Computed values

Mo₂SbS₂ [P2₁/m], ε_biax = -2% in the (001) plane
functional: r²SCAN
calculated electronic band gap: 0.0 eV